Calculated properties

When Ti2V2C3 (C2/m, No. 12) (-0.75% (001) biaxial strain) is calculated with r2SCAN, the volume is 10.7 Å³ per atom.

We ran PBEsol on Rh5Pt4 (I4/mmm, No. 139) (under uniaxial strain of +0.75% in the [110] direction) and found that its volume is 14.2 Å³ per atom.

When Sr4Ni3PdIn4 (Pm, No. 6) is calculated with r2SCAN, the volume is 23.7 Å³ per atom.

We ran PBEsol on Y2BiSe (Fd-3m, No. 227) and found that its volume is 26.5 Å³ per atom.